{"formula": "ordered Sb2S1.5Te1.5", "case": "freestanding sheet", "xc": "r²SCAN", "remark": "doubtful", "E_vac − E_VBM [eV]": 5.2}